First-principles data

[DFT (r2SCAN)] RuAl in Pm-3m, Co migration by the vacancy mechanism, on Ru's site, paired with a vacancy of Ru (remark: not checked against measurements): solute-vacancy binding energy (positive if they attract) = 0.01 eV